Simulation summary

crystal & method & remark & result \\
\hline
TaPd2 on H-terminated diamond(001) & r2SCAN with HSE06 band edges & this method failed its lab check & barrier height ΦBn 4.76 eV; barrier height ΦBp 0.54 eV \\
Nb (110)/rock salt-type CaO (001) interface & r2SCAN+rVV10 with HSE06 band edges & - & barrier height ΦBn 1.34 eV \\
Pt (111)/lithium niobate-type LiTaO3 (10−10) interface & r2SCAN+rVV10 with HSE06 band edges & - & barrier height ΦBn 2.07 eV \\
NiAl (110)–ML α-In2Se3 (tetrahedral In down) interface & r2SCAN+rVV10 with HSE06 band edges & this method failed a lab check: a barrier's change between two contacts, against spectra & barrier height ΦBn 0.533 eV; barrier height ΦBp 1.004 eV \\
V5Si3/Si (110) contact, with segregated Pd & r2SCAN with HSE06 band edges & this method failed its lab check & barrier height ΦBn 0.69 eV; barrier height ΦBp 0.43 eV \\
Os (0001)–ML MoSi2N4 interface & r2SCAN+rVV10 with HSE06 band edges & this method failed a lab check: a barrier's change between two contacts, against spectra & barrier height ΦBn 1.009 eV; barrier height ΦBp 1.368 eV \\
monolayer HfSe2 on Mo(111) & r2SCAN+rVV10 with HSE06 band edges & this method failed a lab check: a barrier's change between two contacts, against spectra & barrier height ΦBn 0.159 eV; barrier height ΦBp 0.978 eV \\
Au(111) on Ca-ended CaTiO3(010) (orthorhombic perovskite structure) & r2SCAN+rVV10 with HSE06 band edges & - & barrier height ΦBn 2.01 eV \\